DFT results

HSE06 predicts that the Hf_Si-Vac_N associate in beta-silicon nitride (charge -2, spin 1/2, on the N site with 3 Si at a mean 1.74 Å, about Cs symmetry, nucleus: Si with 4 N at 1.71 to 1.75 Å, 5.2 Å from the atom with the most spin, mean of 2 alike) (remark: the isotropic part lacks core polarization) has a ²⁹Si Fermi contact term of -4.92 MHz and a ²⁹Si dipolar hyperfine coupling T (A∥ = a_iso + 2T) of -0.42 MHz.
PBEsol predicts that titanium diffusion along the (001) Σ5 twist boundary in fcc Ir (remark: the same calculation in r2SCAN missed its lab check) has a [310] diffusion activation energy, migration plus any defect formation of 2.85 eV, a [-130] diffusion activation energy, migration plus any defect formation of 2.86 eV, an activation energy in the easiest direction minus the bulk value of -1.95 eV and an effective boundary activation energy with segregation, Qgb + E_seg, minus the bulk activation energy (lowest-Q direction) of -2.13 eV.
HISS predicts that a vacant Ge site near the boundary between SiO2 and a Ge(001) substrate (in Ge, d = 3.4 Å from interface 1, site CN = 4 (Ge), EF − EV(Ge) = 0, referenced to Ge) (remark: one site in one model; not checked against measurements) has a formation energy for a defect charge of -4 of 6.75 eV.
r²SCAN-D4/SMD//B3LYP-D4 gives the aqueous oxidation of the Si-Si bond of Si(OH)3-SiH2BH3⁻ (a cluster model of boron-doped silicon) by HO2⁻ (3 additional explicit water molecules, 1 M etchant, stepwise oxidation) (remark: this method missed its lab check; continuum solvation is poor at so high a charge) a Gibbs free energy of activation ΔG‡ at 25 °C for the greatest climb from the reactants or any previously reached minimum of 53.7 kJ/mol and a log10 of the reaction rate per bond in 1/s from the Eyring equation at 25 °C with 1 M etchant of 3.4.
r²SCAN+rVV10 predicts that monoclinic (P21/c) HfO2 with Al on 9.38% of the cation sites and V on 9.38% of the cation sites (stress-free, one quasi-random Hf26Al3V3O64 cell) (remark: not checked against measurements) has a VRH bulk modulus of 203 GPa and a shear modulus G (VRH) of 88 GPa.
PBEsol predicts that an adsorbed Co3 cluster on otherwise adsorbate-free wurtzite ZnO(10-10) (unreacted with the surface) (remark: the same calculation in r2SCAN+rVV10 missed its lab check; rests on an intact structure that is metastable against reacting with the surface) has an energy of the heaped or upright form relative to the flat-lying form of 1.10 eV.
PBEsol gives Mo diffusion along the (11-21)[1-100] symmetric tilt grain boundary in hcp Ru (remark: the same calculation in r2SCAN missed its lab check) an energy difference between substitutional Mo and the most stable state of Mo there of 0.00 eV and an energy of substitutional Mo paired with an Ru-site vacancy, relative to the lowest-energy Mo state there of 1.95 eV.
HISS predicts that C_O in ordered Hf0.5Zr0.5O2 (No. 7) (O position, neighbour shell 1 Hf + 2 Zr averaging 2.11 Å, spin moment 0 μB at q = 0, 1 μB at q = -1, metastable at q = -1) (remark: one charge is never the lowest (negative U); a lower electronic state was found; one vibration describes it poorly; from an extrapolated curve; such barriers missed their lab check, and real ones can be far lower) has an Eb,n (classical, CC diagram, q = 0 before capture) of 0.08 eV.